First-principles data

With HSE06, we obtain for a N vacancy defect in wurtzite gallium nitride (charge +2, spin 1/2, about C3v symmetry, nucleus: Ga with 3 N at 1.88 Å, 3.58 Å from the atom with the most spin) (remark: this charge is never the stable one; rough, as it's sensitive to the k-mesh; the isotropic part lacks core polarization) an isotropic hyperfine parameter a(⁶⁹Ga) of -13.6 MHz and a ⁶⁹Ga anisotropic hyperfine parameter b (A∥ = a + 2b) of 18.1 MHz.
With r²SCAN on HSE06 geometries, we obtain for C on O's site next to F on O's site in beta-Ga2O3 [C2/m] (charge 0, spin 1/2, on the O site with 3 Ga at a mean 1.91 Å and the O site with 3 Ga at a mean 1.87 Å, about C1 symmetry, nucleus: Ga with 1 C at 1.87 Å and 3 O at 1.87 to 1.90 Å, 1.87 Å from the atom with the most spin) (remark: this charge is never the stable one; the isotropic part lacks core polarization; in a test radical the isotropic part was over 25% off the all-electron value) an isotropic hyperfine parameter a(⁶⁹Ga) of -198 MHz and a ⁶⁹Ga anisotropic hyperfine parameter b (A∥ = a + 2b) of 7.08 MHz.